Q: What does r2SCAN+rVV10 give for ZrO₂ (polar orthorhombic Pca2₁) doped with Co on 6.25% of the cation sublattice and charge-balanced by vacancies on 3.12% of O sites (stress-free, one quasi-random Zr30Co2O62 cell)?
A: The mean qB(Co) is 1.36 e, the mean qB(Zr) is 2.68 e and the mean qB(O) is -1.34 e.

Q: What does r2SCAN+rVV10 give for polar orthorhombic (Pca21) Hf0.5Zr0.5O2 with Co on 9.38% of the cation sites and compensating vacancies on 4.69% of the O sites (stress-free, one quasi-random Zr15Hf14Co3O61 cell)?
A: The mean qB(Co) is 1.37 e, the mean qB(Hf) is 2.71 e, the mean qB(Zr) is 2.69 e and the mean qB(O) is -1.35 e.